Simulation summary

According to HSE06, Ni2GeO4 in Fd-3m (+2% biaxial strain in the (001) plane, other dimensions held) has a magnetic moment of 0.57 μ_B/atom.